Simulation summary

## ordered ScTe0.5S0.5 (P63/mmc)
r²SCAN results
plasma energy: 2.16 eV
rms electron group velocity at EF: 3.56 ×10⁵ m/s
ρλ: 44.1 ×10⁻¹⁶ Ω m²
minimum unscreened plasma frequency: 1.52 eV
Drude plasma energy (maximum over directions): 2.42 eV
product of resistivity and electron mean free path along the most favourable axis: 35.9 ×10⁻¹⁶ Ω m²